RuGeS (space group Pmn2_1), neutral S interstitial (S_i), 24-atom supercell, referenced to the pure elements by MS2 (remark: doubtful: it includes the strain energy of another functional's geometry) => formation enthalpy 3.75 eV
Cs2Pt3Se4 (space group Fmmm) by DFT (r2SCAN) => crystal density 7.186 g/cc, avg. NN distance rNN 2.778 Å, lattice constant a 6.683 Å, lattice parameter b 11.44 Å, c-axis lattice parameter 14.11 Å, Pt–neighbour distance averaged over the 4 closest atoms 2.477 Å
MnVBi2 (11-20) (space group P-3m1), film 4.2 angstroms in thickness by PET-OMat-S (machine-learned potential) => surface energy σ 0.47 J m-2
ordered PbSe0.6Te0.4 (100) (space group C2/m), film 6.4 angstroms in thickness by DFT-PBEsol => electron affinity χ 3.91 eV
ordered Mg0.5Zn0.5O (space group P3m1) by SevenNet-l3i5+D3(BJ) (machine-learned potential) => volume 12.0 Å³ per atom
MoSi3C4 (space group Cm), neutral Si-on-C antisite (Si_C) (site 8 of 8), 32-site supercell by DFT-PBE => average outward movement of the atoms coordinating the defect site 0.248 Å, maximum host-atom displacement 0.365 Å
BiSb3SeTe5 (space group Cm), neutral Sb vacancy (V_Sb) (site 3 of 3), 30-atom supercell, referenced to the pure elements by PET-MAD-S 1.6+D3(BJ) (machine-learned potential) => formation enthalpy 1.74 eV
Heusler LiPd2Ge, neutral Ge-on-Pd antisite (Ge_Pd), 32-atom supercell, referenced to the pure elements by DFT (LDA) (remark: doubtful: it includes the strain energy of another functional's geometry) => formation enthalpy 0.97 eV
GaAlN2 (space group C222), under -1.5% of biaxial strain in the (110) plane ({100} on the underlying cubic axes) by HSE06@PBE => calculated maximum gap around the Fermi energy 4.255 eV, calculated HOMO-LUMO energy gap ΔEHL 4.255 eV
Si3Ge3N8 (space group Pm) by DFT-PBEsol => lattice constant a 7.813 Å, lattice parameter b 2.994 Å, c-axis lattice parameter 7.844 Å
GeHfSiN4 (space group Pm) by PET-OMAD-S (machine-learned potential) => bulk modulus B0 184 GPa
ordered In0.5Ga0.5Se (space group P4/mmm), I-on-Se substitution (I_Se) (next to 2 Ga and 4 In), 1 out of 16 by DFT (r2SCAN) => near-Fermi-level density of states (DOS, window half-width ≈ 0.4 eV) 0.393 states/eV per atom
KInBr2 (space group P-3m1), neutral In-on-K antisite (In_K), 36-site supercell by DFT-PBE => calculated maximum gap around the Fermi energy 2.507 eV, calculated HOMO-LUMO energy gap ΔEHL 2.507 eV
Ge3Si (space group P3m1), (11-20) surface, 6.0 Å film, hydrogen-capped by DFT-PBE => IP 5.04 eV
CaSnO2 (space group P4mm) by DFT-PBEsol => arithmetic mean of the Voigt and Reuss shear moduli 11.83 GPa, isotropic Young's modulus in the Voigt–Reuss–Hill (VRH) scheme 31.77 GPa, elastic stiffness coefficient c11 75.87 GPa, elastic stiffness coefficient c12 73.50 GPa, elastic stiffness coefficient c13 18.80 GPa, elastic stiffness coefficient c33 23.48 GPa
In2GaSb2Bi (010) (space group Imm2), film 4.6 angstroms in thickness by DFT-PBEsol => IP 4.54 eV
PdSn4 (001) (space group Ccce), film 9.8 angstroms in thickness by DFT (r2SCAN) => WF 4.42 eV
ordered Ga0.75Al0.25Sb (space group P3m1), Ge-on-Sb substitution (Ge_Sb) (site 1 of 4), 1 out of 16 by MACE-MPA-0 (machine-learned potential) => substitution energy E_sub 0.50 eV
ZrSiTe (zirconium silicon telluride) (space group P4/nmm), neutral Te interstitial (Te_i), 24-atom supercell, referenced to the pure elements by optB88-vdW (remark: doubtful: it includes the strain energy of another functional's geometry) => formation enthalpy 6.04 eV
LaRu3Si2 (space group P6/mmm) by DFT (r2SCAN) (remark: doubtful: it relaxed to a cell whose proportions differ from the given one's by over 8%) => near-Fermi-level density of states (DOS, window half-width ≈ 0.4 eV) 0.409 states/eV per atom
CdHg2Te3 (space group P3m1), As-on-Te substitution (As_Te) (next to 1 Cd and 3 Hg), 1 out of 12 by DFT (r2SCAN) => substitution energy E_sub 1.10 eV
monoclinic ZrO2 (space group P21/c), (001) surface, 5.2 Å film by DFT-PBEsol => electron affinity χ 3.19 eV [experimental value: ZrO2 (phase not stated): electron affinity = 2.5 eV]
WMoS3Se (space group Cm), sheet, 1 layer by vdW-DF-cx => calculated smallest valence-to-conduction band gap at the same k-point 1.814 eV
BiTeCl (space group P63mc), Sb substituting for Te, under +4.5% of biaxial strain in the (0001) plane (on the ordered crystal's own axes), 25% Sb by PBE+D3(BJ) (remark: doubtful) => total spin magnetic moment of the cell 0.225 μB, maximum site-projected spin moment 0.066 μB